{"formula": "silanol-terminated SiO₂ (α-cristobalite, (101) face) with 4.9 single ≡Si–OH sites per nm²", "case": "O atom (in Cl3H2HfO3Ti; bonded to H and Hf; accepting an H bond from O) of the adsorbed product of the step Hf-O-H* + TiCl4 → Hf-O-TiCl3* + HCl (earlier: HfCl4 binds at O-H and loses Cl as HCl, then H2O replaces the grafted group's Cl with OH, releasing HCl (three times)), coverage 0.61 per nm²", "xc": "HSE06 ΔSCF on r2SCAN+rVV10 geometries", "remark": "not checked against measurements; the product may have lower forms", "ΔBE(O 1s) vs. gas-phase H₂O (reference O bonded to 2 H) [eV]": -1.72}
{"formula": "amorphous InGaZnO4 of low density (5.53 g/cm³)", "case": "O atom (bonded to 1 In, 1 Ga and 2 Zn at 1.90 to 2.22 Å), defect-free, quenched sample 4", "xc": "LAK on r2SCAN geometries", "remark": "such values missed their lab check; a learned potential made the glass", "¹⁷O quadrupole coupling constant (C_Q) [MHz]": 2.83}
{"formula": "baddeleyite-type HfO₂", "case": "Ir in an interstitial position (Irᵢ), net spin 1 μB at charge 0 and 0 μB at charge -1, in a metastable form at charge -1", "xc": "r²SCAN", "remark": "one charge is never the lowest (negative U); such energies were too low in their lab check", "Eem^vert (e⁻ capture, initial q = 0) [eV]": 0.18, "vertical absorption energy for exciting an electron from the defect at charge -1 to the conduction band [eV]": 2.71}
{"formula": "Ru(0001), with a quarter layer of O in hcp hollows (2×2), after adsorbing 11.9 F per nm²", "case": "removal of one surface atom as RuOF4(g), 1.01 nm² cell", "xc": "RPBE//r2SCAN+rVV10", "remark": "not checked against measurements; a rebuilt layer, which a real surface needn't reach; an upper bound", "lowest removal energy found among the sites, with any ligands supplied by the surface [eV]": 1.00}
{"formula": "an extra Sn atom in organosilicate glass (SiCOH) with CH2 as a quarter of its bridges", "case": "Fermi level at mid-gap", "xc": "r2SCAN+rVV10 on r2SCAN geometries", "remark": "not checked against measurements; the glass is a bond-switching model; no lower charge was tried", "stable charge state q [e]": 0.00}
{"formula": "otherwise H-terminated Si(110)", "case": "gain peak (mostly the Si-H stretch of SiH3 bonded to Si) in the infrared difference spectrum (after less before, reacting groups only, field normal to the surface, 20 cm-1 line width) of the step Si2H6(g) → Si2H5* + H* (at two bonded surface atoms (bare Si and bare Si)), 1.3 nm² cell", "xc": "r2SCAN+rVV10", "remark": "the product may have lower forms", "ω_harm [cm^-1]": 2192}
{"formula": "reaction Mo((CH3)3CN)2(N(CH3)2)2* → Mo((CH3)3CN)2(N(CH3)2)* + N(CH3)2* on Mo(110) precovered with 4.6 O per nm²", "case": "1.75 nm² cell", "xc": "harmonic transition-state theory on RPBE//rev-vdW-DF2", "remark": "may be too fast, as any rise to the separated fragments isn't counted", "log10(sr) at 300 °C, with sr the reactive sticking coefficient without blocking by the layer": -19.1}
{"formula": "amorphous indium gallium zinc oxide with an atomic ratio of In:Ga:Zn = 5:1:6", "case": "H atom (neighbours In at 1.80 Å (which has 4 O), In at 2.22 Å (5 O); nearest O at 2.63 and 2.67 Å) at an O vacancy holding one H (charge 0; as H on metal; the missing O was bonded to 3 In and 1 Ga; nearest metals In at 2.2 Å, Ga at 2.5 Å, In at 2.7 Å, In at 2.9 Å and Zn at 3.4 Å)", "xc": "r²SCAN", "remark": "a learned potential made the glass; it may ionize in a larger cell; this form is never the stable one in HSE06", "s-orbital spin population in the atom's PAW sphere [electrons]": 0.003}
{"formula": "NaHg", "sg": "Cmcm", "case": "r2SCAN structure, axes c < a < b", "xc": "r2SCAN+SOC + Boltzmann transport with a constant mean free path", "remark": "the same calculation in r2SCAN missed its lab check; so anisotropic that a polycrystal's value can lie far from the mean", "ordinary Hall effect (OHE) coefficient in a weak a-axis magnetic field at 295 K (negative for electrons) [×10⁻¹⁰ m³/C]": 0.082, "295 K ordinary Hall coeff. (low field, B along b, − for electrons, + for holes) [×10⁻¹⁰ m³/C]": -0.770, "low-field ordinary Hall coeff. (295 K, B ∥ c, n-type negative) [×10⁻¹⁰ m³/C]": -6.22, "direction-averaged ordinary low-field Hall coefficient RH at 295 K (negative for electrons) [×10⁻¹⁰ m³/C]": -2.30}
{"formula": "dipolar dissociation (DD) channel e⁻ + MoHCl → Cl⁻ + [MoH]⁺ + e⁻ (gas phase)", "xc": "PBE0-D3(BJ)//ωB97X-D3(BJ)", "remark": "not checked against measurements", "minimum energy thermochemically required for the reaction at 0 K [eV]": 8.04}